Simulation summary

According to DFT-r2SCAN, CaPd3Se4 (Pm-3n) has a density of 6.56 g/cm^3, a ΔE vs. competing phases of 63 meV/atom, a cohesive energy Ec of 3.87 eV atom⁻¹ and a DOS at the Fermi level of 0.06 per eV per atom.